When an H atom (neighbours Ga at 1.52 Å (which has 3 O); nearest O at 2.16 and 2.41 Å) at interstitial H (charge -1; as H on metal; nearest metals Ga at 1.5 Å, Ga at 2.2 Å, Ga at 2.6 Å, Ga at 3.2 Å and Ga at 3.3 Å) in indium gallium oxide (amorphous, 1 In per 5 Ga) is calculated with HSE06 on r2SCAN geometries (remark: such values missed their lab check, which had only other elements; a learned potential made the glass; usually not the lowest form at this charge), the quadrupole coupling C_Q of ²H is 0.080 MHz and the field-gradient asymmetry η is 0.26. We ran optB86b-vdW on r2SCAN geometries on Pd diffusing by the vacancy mechanism in Mo$_{3}$Al (Pm-3n, #223) (substitutional on the Mo site, paired with V_Mo) (remark: not checked against measurements; an upper bound; activation energies built on it missed their lab check) and found that its migration barrier (along [010]) is 3.30 eV, its upper bound on the migration barrier (in all three dimensions) is 3.71 eV and its top of the highest hop in which the guest moves (above the lowest guest-vacancy pair) is 2.44 eV.